Q: What does GGA-PBEsol give for TiAg intermetallic in Pmma (+2.4% biaxial strain in the (010) plane)?
A: The lowest zone-center optical phonon frequency (negative if imaginary) is 83.85 cm⁻¹.

Task: estimate the B3LYP result for AuAlTe2 in I-42d.
Answer: theoretical min. direct gap 1.237 eV

Q: What does TASK give for ordered Cs$_{0.5}$Rb$_{0.5}$CaP in P4mm?
A: The hole conductivity effective mass (directional harmonic mean) is 1.139 m_e.

Task: estimate the GGA-PBEsol result for 4H-carborundum (started as P63mc).
Answer: K$_{0}$ 222 GPa
When it is measured, the bulk modulus is 220 GPa (4H, 300 K).

Task: estimate the HSE result for C$_{4}$HfMo$_{2}$Si in P3m1.
Answer: single-crystal elastic constant C33 322.0 GPa, single-crystal elastic constant C44 68.27 GPa, Poisson's ratio from the Hill-averaged bulk and shear moduli 0.338, longitudinal wave speed c$_{L}$ in a polycrystal 6.547 km/s, transverse acoustic velocity v$_{T}$ in polycrystalline form 3.237 km/s and θ$_{D}$ from elastic constants 464.4 K

Q: What does PET-OMAD-S (machine-learned potential) give for hafnium tantalum boride (HfTaB$_{4}$) in P6/mmm?
A: The V/N is 9.3 A^3/atom.

Task: estimate the GGA-PBEsol result for CsSrAs in P4/nmm.
Answer: hole conductivity effective mass (directional harmonic mean) 0.914 m_e, shear modulus (VRH average) 8.36 GPa, E$_{VRH}$ 21.85 GPa, single-crystal elastic constant C11 36.19 GPa and single-crystal elastic constant C12 5.69 GPa

Task: estimate the DFT-LDA result for lead tin telluride (Pb$_{5}$SnTe$_{6}$) in C2/m.
Answer: V/N 32.6 A^3/atom

Task: estimate the MACE-MPA-0 (machine-learned potential) result for ordered CuIn$_{0.2}$Al$_{0.8}$ in P4/mmm (remark: doubtful: it relaxed to a cell whose proportions differ from the given one's by over 8%).
Answer: ΔH$_{f}$ -0.10 eV per atom

Q: What does GGA-PBEsol give for francium lithium mercury telluride (FrLiHgTe$_{2}$) in I-4m2 (remark: doubtful)?
A: The orientationally averaged electronic relative permittivity ε$_{r}$,∞ is 8.072 and the isotropically averaged refractive index n(λ → ∞) is 2.841.

Q: What does GGA-PBEsol give for SrZrPd2 in P4/mmm (-1.5% biaxial strain in the (001) plane) (remark: doubtful: the k-mesh, or the interpolation on it, may be too coarse)?
A: The V/N is 21.1 A^3/atom.

Q: What does PBEsol+D3(BJ) give for cesium rubidium zinc selenide (CsRbZnSe) in F-43m?
A: The hole conductivity effective mass (directional harmonic mean) is 0.807 m_e, the shear modulus (VRH average) is 9.61 GPa, the E$_{VRH}$ is 24.84 GPa, the single-crystal elastic constant C11 is 25.10 GPa and the single-crystal elastic constant C12 is 17.43 GPa.